DFT results

Al$_{2}$Cu$_{2}$Ni in R3m by GGA-PBEsol -> volume 12.5 Å³/atom
CSiO$_{4}$ in P2$_{1}$ by GGA-PBE -> mean electron mass 0.85 m_e
Sc2Ge2S5 in P-3m1 by DFT-LDA -> hole mass (harmonic mean over directions) 0.610 m_e
Pt$_{3}$ReSSe$_{7}$ in P3m1 by DFT-LDA -> volume 19.7 Å³/atom